First-principles data

Within DFT-PBEsol, the tetragonal TiRuAgAl (100) surface (space group I4̄m2) (film 5.6 angstroms in thickness) is found to have a work function of 4.4 eV.
Within DFT-PBEsol, the (110) surface of KSrRhH6 (space group F-43m) (5.4 Å film) is found to have a surface energy of 0.4 J/m².
the orthorhombic GaAl₄P₄As (010) surface (space group Imm2) (film 9.7 angstroms in thickness) was studied in DFT-r2SCAN, where its surface energy equals 1.0 J/m².
Within DFT-HSE06, BaSrBiAt (space group R3m) is found to have a formation energy of -1.5 eV per atom.
Within DFT-PBEsol, the orthorhombic Sr₂ZnPBi (100) surface (space group Cmc2₁) (film 8.8 angstroms in thickness) is found to have a surface energy of 0.7 J/m².
Si substituting for C (next to 3 Cr and 3 Hf) in Hf3CrAl2C2 (space group P3m1) (1 in 8) was studied in DFT-r2SCAN (remark: doubtful), where its density of states within about 0.4 eV of the Fermi level equals 0.374 states/eV per atom, its net spin moment of the cell equals 8.687 μB and its largest spin moment on one atom equals 2.595 μB.
the orthorhombic InAlBP₃ (010) surface (space group Imm2) (film 7.4 angstroms in thickness) was studied in DFT-r2SCAN, where its ionization energy equals 4.9 eV.
Within DFT-HSE06, an As substitutional on O (site 2 of 7) in triclinic magnesium pyrovanadate (x_As = 7.14%) is found to have a calculated gap between filled and empty levels of 1.991 eV, a net spin moment of the cell of 1 μB and a largest spin moment on one atom of 0.933 μB.